[r²SCAN] tetragonal La2Ir4ZnP3 [P-4m2]: Zn 3d orbital occupancy per atom = 9.9, band center ε_3d − EF of occupied Zn states = -7.85 eV, P 3p orbital occupancy per atom = 3.5, band center ε_3p − EF of occupied P states = -5.31 eV
[r²SCAN] rhombohedral Na4GaNp3S8 [R-3m]: density of states at the Fermi energy including spin-orbit interaction = 0.34 per eV per atom
[r²SCAN] orthorhombic Sc3Ni4Sn2Si2 [Immm]: elastic modulus c11 = 212 GPa, elastic modulus c12 = 91.1 GPa, elastic modulus c13 = 73.4 GPa, elastic modulus c22 = 254 GPa, elastic modulus c23 = 52.4 GPa, elastic modulus c33 = 230 GPa
[r²SCAN] orthorhombic Zr3O3N2 [Cmcm]: m*h,a = 0.47 m_0, effective mass of holes in the c direction = 2.4 m_0, b-axis hole mass mh,b = 4.3 m_0
[r²SCAN] CaYCuSe3 [P21/m]: cell volume per atom = 24.0 Å³ per atom
[r²SCAN] double perovskite Sr2InReO6: width of the fully spin-polarized energy window below the VBM = 2.58 eV, spin splitting between the conduction band edges = 0.80 eV
[r2SCAN+rVV10] monoclinic Na3PrTb2Te6 [C2/m]: cell volume per atom = 31.9 Å³ per atom
[r²SCAN] orthorhombic SmRhGe [Pnma]: principal EFG component Vzz at the Rh site = 4.65 ×10²¹ V/m², electric field gradient asymmetry η at the rhodium nucleus = 0.38, principal EFG component Vzz at the Ge site = 3.83 ×10²¹ V/m², electric field gradient asymmetry η at the germanium nucleus = 0.07, Ge quadrupolar coupling constant CQ (absolute value) = 18.2 MHz, highest Ge NQR frequency = 3.03 MHz